Ce-substituted rutile GeO2 (P42/mnm) ([Ce] = 2.2×10²¹ cm⁻³, 6.25% of Ge sites), periodic array of neutral dopants, undoped r2SCAN lattice, site symmetry mmm, no SOC / DFT-r2SCAN (remark: not checked against measurements; another form is close in energy, and other methods may prefer it) / theoretical mean energy of the Ce f level in the gap (above the valence band edge): 2.68 eV / theoretical bottom of the Ce f level in the gap (above the valence band edge): 2.68 eV / theoretical top of the Ce f level in the gap (above the valence band edge): 2.68 eV / filling of the Ce f level in the gap: 0.0 % / share on Ce of the Ce f level in the gap: 99 %